DFT results

TaAl3 [I4/mmm], D022 structure, in shear on (001) along [110], other stresses relaxed by r²SCAN (remark: past the first instability in r2SCAN) → shortest Ta-Al distance (among the unstrained crystal's neighbours, at the highest stress) 2.7 Å, longest Ta-Al distance (among the unstrained crystal's neighbours, at the highest stress) 3.23 Å, shortest Al-Al distance (among the unstrained crystal's neighbours, at the highest stress) 2.64 Å, longest Al-Al distance (among the unstrained crystal's neighbours, at the highest stress) 3.20 Å